DFT results

Task: estimate the r²SCAN+rVV10 result for a Gd substitutional on Al in ordered AlSb0.75As0.25 (P-43m) (ordered alloy).
Answer: Bader charge on Gd for defect charge state q = 0 1.60 e